Ge2 La1 Pd1 Si1 in I4mm, (100)-plane biaxial strain: -1% by LDA => average volume per atom 18.7 Å^3/atom